| compound | space group | system | functional | wire-grid extinction ratio at 193 nm [dB] | wire-grid transmittance at 193 nm [%] |
|---|---|---|---|---|---|
| CuTiO3 (copper titanate) | P-1 | gap: HSE06, wavelength: 193, period: 100, width: 30, height: 150 | Meep, on r2SCAN with the gap of HSE06 | 37.3 | 25 |